First-principles data

[HISS] O vacancy near the interface of SiO2 on Si0.75Ge0.25(001) strained to Si, 2.0 Å into the amorphous SiO2 from interface 1, total charge 0, reaction: Si-Si + HCl → Si-Cl + H-Si (remark: one path at one site in one model; may include a change elsewhere in the stack; not checked against measurements): energy of the initial state with respect to the neutral site plus free HCl = 0.86 eV, transition-state energy relative to the isolated neutral site and gas-phase HCl = 2.00 eV, formation energy of the final state from the neutral site and gas-phase HCl = -0.75 eV